First-principles data

Compound  Symmetry  Theory  Remark  Result
Na2PbGeTe4  I-42m, #121  r²SCAN+rVV10  -  hole mass (harmonic mean over directions) 0.419 m_e
Cd2HgZnS4  P-4m2, #115  GLLB-SC  -  hole mass (harmonic mean over directions) 0.346 m_e
KZn2BSe3Cl2  R32, #155  r²SCAN+D3(BJ)-ATM  -  hole mass (harmonic mean over directions) 0.574 m_e
YTlSe2  P6_3/mmc, #194  PBEsol  -  hole mass (harmonic mean over directions) 0.247 m_e; shear modulus (Hill average) 24.26 GPa; Young's modulus (Hill average) 61.61 GPa; elastic constant C11 73.08 GPa; elastic constant C12 27.28 GPa
Sn3SeS5  R3  rVV10  -  hole mass (harmonic mean over directions) 0.675 m_e; shear modulus (Hill average) 19.95 GPa; Young's modulus (Hill average) 50.53 GPa; elastic constant C11 110.3 GPa; elastic constant C12 32.02 GPa
Zn4SSe2Te  I-42m, #121  r2SCAN  -  hole mass (harmonic mean over directions) 0.335 m_e
MgZn3STe3  R3m, #160  PBEsol  -  hole mass (harmonic mean over directions) 0.248 m_e; shear modulus (Hill average) 21.19 GPa; Young's modulus (Hill average) 55.73 GPa; elastic constant C11 80.21 GPa; elastic constant C12 32.16 GPa
CdHgZnTe3  Pmm2, #25  PBEsol  doubtful: the gap is so narrow that the bands may be inverted  hole mass (harmonic mean over directions) 0.060 m_e
Rb3Ag3Sb2  R-3m, #166  r2SCAN  -  hole mass (harmonic mean over directions) 0.704 m_e; highest zone-centre vibration of the computed cell 196.6 cm⁻¹
AgAlSiS4  I-4  LDA  -  hole mass (harmonic mean over directions) 1.244 m_e
BaTiP2O8  P-3m1, #164  r2SCAN  doubtful  hole mass (harmonic mean over directions) 2.033 m_e
Au2HgSiSSe3  Cm  r2SCAN  -  hole mass (harmonic mean over directions) 0.459 m_e
NaAlSnSe4  I-4, #82  r2SCAN  doubtful  hole mass (harmonic mean over directions) 1.680 m_e
Cs2HgSiSe4  I-42m, #121  PBEsol+D3  -  hole mass (harmonic mean over directions) 0.639 m_e
RbCa2O6I  R-3, #148  r²SCAN+D4  doubtful  hole mass (harmonic mean over directions) 4.419 m_e
GeHfO3  R3m  LAK  -  hole mass (harmonic mean over directions) 1.531 m_e
K2AuAs  Cmcm, #63  WC  doubtful  hole mass (harmonic mean over directions) 1.334 m_e
Ag2GaBS4  I-4, #82  r2SCAN  -  hole mass (harmonic mean over directions) 0.847 m_e
Cs2La2SSe3  P3m1, #156  r²SCAN+D3(BJ)  -  hole mass (harmonic mean over directions) 0.934 m_e
Al3TaO7  C222_1, #20  r²SCAN+rVV10  doubtful  hole mass (harmonic mean over directions) 1.934 m_e
CdMg3ZnSTe4  Cm  r2SCAN  -  hole mass (harmonic mean over directions) 0.518 m_e; highest zone-centre vibration of the computed cell 342.2 cm⁻¹; energy of mixing from CdZn4STe4 and CdMg4STe4 in the Imm2 structure 0.267 meV/atom
ZnIn2SiO6  R-3, #148  vdW-DF  doubtful  hole mass (harmonic mean over directions) 1.637 m_e
AgCd2AlS4  I-42m  PBEsol  doubtful  hole mass (harmonic mean over directions) 0.635 m_e
Rb3AuBr2  Immm, #71  SG4  -  hole mass (harmonic mean over directions) 1.994 m_e